DFT results

WO(OH)Cl2 adsorbed on Si-terminated tetragonal WSi2(112); rev-vdW-DF2 (remark: the surface itself rearranges); maximum W–O bond distance in the adsorbate 2.28 Å; oxygen–hydrogen bond length in the adsorbate 0.99 Å